DFT results

Compound  System  Method  Remark  Result
crystalline silicon (Fd-3m) doped to 1.5×10²¹ cm⁻³ with substitutional gallium (3.12 atomic percent)  without spin-orbit coupling, periodic arrangement of neutral dopant atoms, undoped bulk r2SCAN cell dimensions  HSE06 on r2SCAN geometries  not checked against measurements  E_V − E_F (undoped host with the same number of holes in jellium) 0.397 eV
0.463 at.% Ga-substituted Ge (Fd-3m, impurity density 2.0×10²⁰ cm⁻³)  neutral dopants arranged periodically, fixed undoped r2SCAN cell, without spin-orbit interaction, E_c evaluated at L  LAK on r2SCAN geometries  not checked against measurements  E_V − E_F (undoped host with the same number of holes in jellium) 0.150 eV
2H-MoS2 (space group P63/mmc) with Ta replacing 4.17% of the Mo atoms (7.7×10²⁰ cm⁻³)  layered crystal in bulk form, neutral dopant superlattice, r2SCAN+rVV10 cell parameters of the undoped host, SOC excluded  HSE06 on r2SCAN+rVV10 geometries  not checked against measurements  E_V − E_F (undoped host with the same number of holes in jellium) 0.426 eV
2H-MoS2 (space group P63/mmc) with Nb replacing 2% of the Mo atoms (3.7×10²⁰ cm⁻³)  layered crystal in bulk form, neutral dopant superlattice, r2SCAN+rVV10 cell parameters of the undoped host, SOC excluded  LAK on r2SCAN+rVV10 geometries  not checked against measurements  distance of E_F below the VB edge 0.225 eV; ε_c − ε_F 1.279 eV